Computed values

Cl segregated at the Σ9 (114)[1-10] symmetric tilt grain boundary in fcc Rh, on a Rh site at a distance of 1.4 Å from the grain boundary plane, 1 solute atom per 1.23 nm² of boundary | r2SCAN meta-GGA (remark: this method missed its lab check) | energy change on moving the solute from a substitutional site in bulk Rh to the segregation site -0.80 eV